Calculated properties

zinc blende Ge0.5Si0.5, H interstitial, ordered model, charge +1, no free-carrier scattering
functional: r2SCAN + T-matrix and Boltzmann transport
remark: this method missed its lab check on dopants that give free carriers; the real, disordered material conducts heat much less well; rough, as an atom is too loosely held to be harmonic
300 K lattice thermal conductivity at a defect density of 1E17 cm-3: 128 W/(m K)
κ_ph (T = 300 K, n_def = 1 × 10¹⁸ cm⁻³): 127 W/(m K)
lattice thermal conductivity κ_l (300 K, 1e19 defects/cm³): 119 W/(m K)
k_ph (300 K, defect conc. 1e20 cm⁻³): 87.8 W/(m K)
lattice thermal conductivity at room temperature for a defect concentration of 1 × 10²¹ cm⁻³: 43.9 W/(m K)